First-principles data

Within r²SCAN, La3Si5 (P-62c) is found to have an electrons per atom (filled shells, La 5d) of 2.2, a band centre from the Fermi level (filled shells, La 5d) of -2.26 eV, an electrons per atom (filled shells, La 4f) of 0.2, a band centre from the Fermi level (filled shells, La 4f) of -1.69 eV, an electrons per atom (filled shells, Si 3p) of 2.8 and a band centre from the Fermi level (filled shells, Si 3p) of -3.09 eV. Within r2SCAN+rVV10, Cs3Nb2S11 (P21/c, no. 14) is found to have an electrons per atom (filled shells, Cs 5p) of 6.0, a band centre from the valence band top (filled shells, Cs 5p) of -8.01 eV, an electrons per atom (filled shells, Nb 4d) of 3.9, an electrons per atom (filled shells, S 3p) of 4.4 and a band centre from the valence band top (filled shells, S 3p) of -2.98 eV. Within r²SCAN, Ca2LaNi6Zn9 (P6/mmm, no. 191) is found to have an electrons per atom (filled shells, Zn 3d) of 10 and a band centre from the Fermi level (filled shells, Zn 3d) of -7.51 eV. La2NiPd3Sb4 (P-4m2, no. 115) was studied in r²SCAN, where its electrons per atom (filled shells, Pd 4d) equals 9.3, its band centre from the Fermi level (filled shells, Pd 4d) equals -3.67 eV, its electrons per atom (filled shells, Sb 5s) equals 1.6, its band centre from the Fermi level (filled shells, Sb 5s) equals -9.91 eV, its electrons per atom (filled shells, Sb 5p) equals 3.5 and its band centre from the Fermi level (filled shells, Sb 5p) equals -3.62 eV. CdTcF6 (R-3) was studied in r²SCAN, where its electrons per atom (filled shells, Cd 4d) equals 9.9, its band centre from the valence band top (filled shells, Cd 4d) equals -6.68 eV, its electrons per atom (filled shells, Tc 4d) equals 4.5, its band centre from the valence band top (filled shells, Tc 4d) equals -3.21 eV, its electrons per atom (filled shells, F 2p) equals 5.6 and its band centre from the valence band top (filled shells, F 2p) equals -4.13 eV. BaMg7Ag5 (Imm2, no. 44) was studied in r²SCAN, where its electrons per atom (filled shells, Ba 5p) equals 6.0, its band centre from the Fermi level (filled shells, Ba 5p) equals -13.71 eV, its electrons per atom (filled shells, Ag 4d) equals 9.9 and its band centre from the Fermi level (filled shells, Ag 4d) equals -5.09 eV. Within r2SCAN+rVV10, TaSb3S8 (R-3m) is found to have an electrons per atom (filled shells, Ta 5d) of 3.6, an electrons per atom (filled shells, Sb 5s) of 1.7, a band centre from the Fermi level (filled shells, Sb 5s) of -9.15 eV, an electrons per atom (filled shells, Sb 5p) of 2.3, an electrons per atom (filled shells, S 3p) of 4.5 and a band centre from the Fermi level (filled shells, S 3p) of -3.25 eV. Within r²SCAN, NASICON-type PbZr4(PO4)6 is found to have an electrons per atom (filled shells, Pb 6s) of 1.9, a band centre from the valence band top (filled shells, Pb 6s) of -5.18 eV, an electrons per atom (filled shells, Pb 6p) of 0.7, a band centre from the valence band top (filled shells, Pb 6p) of -3.26 eV, an electrons per atom (filled shells, Zr 4d) of 1.7 and a band centre from the valence band top (filled shells, Zr 4d) of -3.77 eV. V4Cr3Fe2 (P-3m1, no. 164) was studied in r²SCAN, where its electrons per atom (filled shells, V 3d) equals 3.9, its band centre from the Fermi level (filled shells, V 3d) equals -1.97 eV, its electrons per atom (filled shells, Cr 3d) equals 5.2, its band centre from the Fermi level (filled shells, Cr 3d) equals -2.11 eV, its electrons per atom (filled shells, Fe 3d) equals 6.7 and its band centre from the Fermi level (filled shells, Fe 3d) equals -2.99 eV. Within r²SCAN, Sr2Rh4Ge3Sb (P-4m2, no. 115) is found to have an electrons per atom (filled shells, Sb 5s) of 1.6, a band centre from the Fermi level (filled shells, Sb 5s) of -10.25 eV, an electrons per atom (filled shells, Sb 5p) of 3.4 and a band centre from the Fermi level (filled shells, Sb 5p) of -3.93 eV. Cs8AuI4Cl3 (R-3m, no. 166) was studied in r2SCAN+rVV10, where its electrons per atom (filled shells, Cs 5p) equals 6.0, its band centre from the valence band top (filled shells, Cs 5p) equals -7.28 eV, its electrons per atom (filled shells, Au 5d) equals 10, its band centre from the valence band top (filled shells, Au 5d) equals -1.15 eV, its electrons per atom (filled shells, I 5p) equals 5.7 and its band centre from the valence band top (filled shells, I 5p) equals -0.75 eV. Within r²SCAN, LaAuGe3 (I4mm) is found to have an electrons per atom (filled shells, Ge 4s) of 1.5, a band centre from the Fermi level (filled shells, Ge 4s) of -8.73 eV, an electrons per atom (filled shells, Ge 4p) of 2.7 and a band centre from the Fermi level (filled shells, Ge 4p) of -3.81 eV. Within r2SCAN+rVV10, Pt2SbS6 (C2/m, no. 12) is found to have an electrons per atom (filled shells, Pt 5d) of 8.2, a band centre from the Fermi level (filled shells, Pt 5d) of -5.19 eV, an electrons per atom (filled shells, Sb 5s) of 1.7, a band centre from the Fermi level (filled shells, Sb 5s) of -9.78 eV, an electrons per atom (filled shells, Sb 5p) of 2.4 and an electrons per atom (filled shells, S 3p) of 4.4. Within r2SCAN+rVV10, K2LiLaBr6 (P21/c, no. 14) is found to have an electrons per atom (filled shells, K 3p) of 6.0, a band centre from the valence band top (filled shells, K 3p) of -11.55 eV, an electrons per atom (filled shells, La 5d) of 1.7, an electrons per atom (filled shells, La 4f) of 0.2, a band centre from the valence band top (filled shells, La 4f) of -0.46 eV and an electrons per atom (filled shells, Br 4p) of 5.6. Within r²SCAN, Y3Rh2Ge3 (Cmcm) is found to have an electrons per atom (filled shells, Y 4d) of 2.0, a band centre from the Fermi level (filled shells, Y 4d) of -2.38 eV, an electrons per atom (filled shells, Rh 4d) of 8.4, a band centre from the Fermi level (filled shells, Rh 4d) of -2.57 eV, an electrons per atom (filled shells, Ge 4s) of 1.3 and a band centre from the Fermi level (filled shells, Ge 4s) of -8.88 eV. Within r²SCAN, Pt8Te (I4/mmm, no. 139) is found to have an electrons per atom (filled shells, Pt 5d) of 9.0, a band centre from the Fermi level (filled shells, Pt 5d) of -3.27 eV, an electrons per atom (filled shells, Te 5s) of 1.9, a band centre from the Fermi level (filled shells, Te 5s) of -12.43 eV, an electrons per atom (filled shells, Te 5p) of 3.6 and a band centre from the Fermi level (filled shells, Te 5p) of -6.41 eV. Within r²SCAN, PuSe2 (P4/nmm, no. 129) is found to have an electrons per atom (filled shells, Pu 6d) of 2.1, an electrons per atom (filled shells, Pu 5f) of 5.4, a band centre from the Fermi level (filled shells, Pu 5f) of -1.29 eV, an electrons per atom (filled shells, Se 4p) of 4.3 and a band centre from the Fermi level (filled shells, Se 4p) of -3.37 eV. VTeS (C2/m, no. 12) was studied in r2SCAN+rVV10, where its electrons per atom (filled shells, S 3p) equals 4.5 and its band centre from the Fermi level (filled shells, S 3p) equals -3.93 eV. Ba4RhRe2O12 (R3m, no. 160) was studied in r²SCAN, where its electrons per atom (filled shells, Ba 5p) equals 5.9, its band centre from the Fermi level (filled shells, Ba 5p) equals -13.13 eV, its electrons per atom (filled shells, Rh 4d) equals 7.2, its band centre from the Fermi level (filled shells, Rh 4d) equals -3.91 eV, its electrons per atom (filled shells, Re 5d) equals 3.9 and its band centre from the Fermi level (filled shells, Re 5d) equals -7.07 eV. Within r²SCAN, LiInGe2O6 (C2/c, no. 15) is found to have an electrons per atom (filled shells, In 5s) of 0.5, a band centre from the valence band top (filled shells, In 5s) of -4.81 eV, an electrons per atom (filled shells, In 5p) of 0.7, a band centre from the valence band top (filled shells, In 5p) of -3.10 eV, an electrons per atom (filled shells, Ge 4s) of 0.5 and a band centre from the valence band top (filled shells, Ge 4s) of -7.04 eV. TaOBrCl2 (C2/m) was studied in r2SCAN+rVV10, where its electrons per atom (filled shells, Cl 3p) equals 5.3 and its band centre from the valence band top (filled shells, Cl 3p) equals -1.94 eV. Within r²SCAN, Li2RhPtCd2In2 (P-4m2, no. 115) is found to have an electrons per atom (filled shells, In 5s) of 1.3, a band centre from the Fermi level (filled shells, In 5s) of -6.08 eV, an electrons per atom (filled shells, In 5p) of 2.7 and a band centre from the Fermi level (filled shells, In 5p) of -2.98 eV. K3Ba2NpO6 (C2/m, no. 12) was studied in r2SCAN+U, where its electrons per atom (filled shells, K 3p) equals 6.0, its band centre from the valence band top (filled shells, K 3p) equals -14.05 eV, its electrons per atom (filled shells, Ba 5p) equals 5.9, its band centre from the valence band top (filled shells, Ba 5p) equals -12.04 eV, its electrons per atom (filled shells, Np 6d) equals 1.6 and its band centre from the valence band top (filled shells, Np 6d) equals -3.41 eV. Within r2SCAN+rVV10, Sr2AuP (P21/m, no. 11) is found to have an electrons per atom (filled shells, Au 5d) of 9.8, a band centre from the valence band top (filled shells, Au 5d) of -3.88 eV, an electrons per atom (filled shells, P 3p) of 4.8 and a band centre from the valence band top (filled shells, P 3p) of -1.21 eV. Sc4PTe2Se (P2/m) was studied in r²SCAN, where its electrons per atom (filled shells, Sc 3d) equals 1.9, its band centre from the Fermi level (filled shells, Sc 3d) equals -2.91 eV, its electrons per atom (filled shells, P 3p) equals 4.1, its band centre from the Fermi level (filled shells, P 3p) equals -3.74 eV, its electrons per atom (filled shells, Te 5s) equals 1.7 and its band centre from the Fermi level (filled shells, Te 5s) equals -12.37 eV. Within r²SCAN, simple cubic BaBiO3 is found to have an electrons per atom (filled shells, O 2p) of 5.1 and a band centre from the Fermi level (filled shells, O 2p) of -3.44 eV. Within r²SCAN, ErCdGa (P-62m) is found to have an electrons per atom (filled shells, Er 5d) of 2.2, a band centre from the Fermi level (filled shells, Er 5d) of -2.37 eV, an electrons per atom (filled shells, Cd 4d) of 9.9, a band centre from the Fermi level (filled shells, Cd 4d) of -9.51 eV, an electrons per atom (filled shells, Ga 4s) of 1.3 and a band centre from the Fermi level (filled shells, Ga 4s) of -6.77 eV. Within r²SCAN, Ca2Pt2Cu (C2/c) is found to have an electrons per atom (filled shells, Pt 5d) of 9.4, a band centre from the Fermi level (filled shells, Pt 5d) of -3.06 eV, an electrons per atom (filled shells, Cu 3d) of 9.8 and a band centre from the Fermi level (filled shells, Cu 3d) of -2.59 eV. Ca2MgAg2 (P4/mbm, no. 127) was studied in r²SCAN, where its electrons per atom (filled shells, Ag 4d) equals 9.9 and its band centre from the Fermi level (filled shells, Ag 4d) equals -5.21 eV. C18H10Br2Cl4N2 (P21/c, no. 14) was studied in r2SCAN+rVV10, where its electrons per atom (filled shells, Br 4p) equals 5.0, its band centre from the valence band top (filled shells, Br 4p) equals -3.00 eV, its electrons per atom (filled shells, Cl 3p) equals 5.0 and its band centre from the valence band top (filled shells, Cl 3p) equals -4.35 eV. Sr2Zn3GaGe4 (P-4m2, no. 115) was studied in r²SCAN, where its electrons per atom (filled shells, Ge 4s) equals 1.6, its band centre from the Fermi level (filled shells, Ge 4s) equals -8.64 eV, its electrons per atom (filled shells, Ge 4p) equals 3.6 and its band centre from the Fermi level (filled shells, Ge 4p) equals -3.05 eV. CsHgRhCl6 (P312) was studied in r2SCAN+rVV10, where its electrons per atom (filled shells, Cs 5p) equals 6.0, its band centre from the valence band top (filled shells, Cs 5p) equals -6.94 eV, its electrons per atom (filled shells, Hg 5d) equals 10, its band centre from the valence band top (filled shells, Hg 5d) equals -5.45 eV, its electrons per atom (filled shells, Rh 4d) equals 7.6 and its band centre from the valence band top (filled shells, Rh 4d) equals -1.97 eV.